According to PET-MAD-S 1.6 (machine-learned potential), the Hf_Zr defect in ZrTiN₂ (#156) (1/9 substitution) has a substitution energy of -0.07 eV.
According to PET-OMat-S+D3(BJ) (machine-learned potential), the Sb_Si defect (site 3 of 4) in SiO₂ (#1) (1/8 substitution) has a substitution energy of 5.82 eV.
At the MACE-MPA-0 (machine-learned potential) level, the C_N defect in w-BN (-0.75% (0001) epitaxial strain, dopant fraction 1/18) shows a substitution energy of 3.12 eV.
According to rev-vdW-DF2, Sb substituting for Pb in L12 Pt3Pb (Pm-3m) (1 in 8) has a substitution energy of -0.23 eV.
At the r2SCAN+rVV10 level, the Bi_Ge defect in Ge₃Si₃N₈ (#174) (1/6 substitution) (remark: doubtful: it includes the strain energy of another functional's geometry) shows a substitution energy of 5.36 eV.
According to r2SCAN+D3(BJ), the I_S defect in HfSTe (#156) (1/9 substitution) has a substitution energy of 1.34 eV.
According to PBE+D3(BJ), the P_O defect (site 2 of 4) in CdZn₃O₄ (#156) (1/16 substitution) (remark: doubtful: it includes the strain energy of another functional's geometry) has a substitution energy of 4.34 eV.
At the DFT-LDA level, the Si_B defect in ScBS₃ (#119) (1/5 substitution) (remark: doubtful: it includes the strain energy of another functional's geometry) shows a substitution energy of -1.43 eV.
According to GGA-PBE, the Bi_Ge defect in GeSi₂N₄ (#74) (1/4 substitution) (remark: doubtful: it includes the strain energy of another functional's geometry) has a substitution energy of 6.03 eV.
At the r2SCAN+rVV10 level, the Al_Pt defect in Cs₂PtI₆ (#225) (1/4 substitution) (remark: doubtful: it includes the strain energy of another functional's geometry) shows a substitution energy of -1.49 eV.
According to PET-MAD-S 1.6 (machine-learned potential), the P_Se defect (next to 2 Sn and 1 Ta) in TaSnS₂Se₂ (#6) (1/8 substitution) (remark: doubtful: it includes the strain energy of another functional's geometry) has a substitution energy of 1.34 eV.
According to PET-OMAD-S (machine-learned potential), Zn substituting for In in Zr2InN (P63/mmc) (1 in 8) has a substitution energy of 0.57 eV.